First-principles data

orthorhombic ordered CuTe$_{0.5}$Se$_{0.5}$S (space group Cmc2$_{1}$, orthorhombic) was studied in r2SCAN, where its atomic volume equals 22.1 A^3/atom.